{"formula": "Ta2NaKO6", "sg": "Fm-3m, no. 225", "case": "-4.5% biaxial strain parallel to (001)", "xc": "LMBJ", "calculated smallest valence-to-conduction band gap at the same k-point [eV]": 4.073}